Calculated properties

compound & symmetry & method & result \\
\hline
Pd$_8$Sb$_2$S & C2/m, No. 12 & r2SCAN & quadrupole coupling size (S) 2.46 MHz; highest NQR line (S) 1.25 MHz \\
Rh$_2$ZnAl & Fm-3m, No. 225 & r2SCAN & reflectance (450 nm) 52 %; reflectance (550 nm) 50 %; reflectance (633 nm) 51 %; reflectance (650 nm) 52 % \\